formula  space group  functional  E$_f$ [eV per atom]
In1 Ni8 Sc3  P3m1  MACE-MPA-0 (machine-learned potential)  -0.45